Computed values

With HSE, we obtain for a gallium dangling bond back-bonded to three nitrogen atoms near the interface of SiO$_{2}$ on polar Al$_{0.25}$Ga$_{0.75}$N faces (0.6 Å into the Al0.25Ga0.75N from interface 1, the metal face, (0001), of Al0.25Ga0.75N against SiO2, total charge 0, reaction: among the atoms of Ga-H + HCl, a step that breaks Ga-O, Ga-H and Cl-H and forms Al-Cl and H-H) (remark: one path at one site in one model; an end point may not be fully relaxed; may include a change elsewhere in the stack; the path dips below its end; not checked against measurements) a ΔE$_{rxn}$ of -1.30 eV.
Calculations on a regular Si-O bond near the Si$_{4}$O$_{5}$N$_{2}$/Si(001) interface (1.4 Å into the amorphous Si4O5N2 from interface 1, total charge 0, reaction: among the atoms of Si-O + HF, a step that breaks F-H and forms Si-F and O-H) with r²SCAN (remark: one path at one site in one model; not checked against measurements) yield a ΔE$_{rxn}$ of 0.49 eV.
With r2SCAN+rVV10, we obtain for a Ga dangling bond back-bonded to three N atoms near the Al$_{2}$SiO$_{5}$/GaN(0001) interface (0.9 Å into the GaN from interface 1, the Ga face, (0001), of GaN against Al2SiO5, total charge 0, reaction: among the atoms of Ga• + H2, a step that breaks H-H and forms Ga-H) (remark: one path at one site in one model; the end was held apart, and is no minimum; not checked against measurements) a ΔE$_{rxn}$ of 0.42 eV.
Calculations on a Sb_2O≡Ga• centre near the interface of Al$_{2}$O$_{3}$ on Ga-terminated GaSb(001) (0.2 Å into the GaSb from interface 1, the upper cation-terminated (001) face of GaSb against Al2O3, total charge 0, reaction: Ga• + HF → Ga-F + H) with HISS (remark: one path at one site in one model; the released atom ends up bonded, not free; an end point may not be fully relaxed; the path dips below its start; the reactants have a lower arrangement; the products have a lower arrangement; not checked against measurements) yield a ΔE$_{rxn}$ of -0.44 eV.
Calculations on an O vacancy near the interface of SiO2 on Si(001) (5.9 Å into the amorphous SiO2 from interface 1, total charge 0, reaction: Si-Si + a free H atom → Si• + H-Si, or a bridge of H) with LC-ωPBE (remark: one path at one site in one model; an end point may not be fully relaxed; may include a change elsewhere in the stack; the path dips below its start; not checked against measurements) yield a ΔE$_{rxn}$ of -0.83 eV.
Calculations on a near-interface Si-O bond (regular, non-defective) in the SiO$_{2}$/Si$_{0.75}$Ge$_{0.25}$(001) stack, Si$_{0.75}$Ge$_{0.25}$ strained to Si (0.8 Å into the amorphous SiO2 from interface 1, total charge 0, reaction: among the atoms of Si-O + HCl, a step that breaks Cl-H and forms Si-Cl and O-H) with r²SCAN (remark: one path at one site in one model; not checked against measurements) yield a ΔE$_{rxn}$ of 1.24 eV.
With HISS, we obtain for a Ge3≡Ge• dangling bond near the SiO$_{2}$/Ge(001) interface (0.7 Å into the Ge from interface 1, total charge 0, reaction: Ge• + HCl → Ge-Cl + H) (remark: one path at one site in one model; the released atom ends up bonded, not free; an end point may not be fully relaxed; the reactants have a lower arrangement; not checked against measurements) a ΔE$_{rxn}$ of -0.11 eV.